Computed values

We ran HSE06 on Ag2 Cs2 Hf1 S1 Se3 (P1, No. 1) and found that its calculated band gap is 2.79 eV.
We ran evGW@r2SCAN on Al3 As6 Ga1 In3 Sb1 (Cm, No. 8) and found that its calculated band gap is 1.17 eV.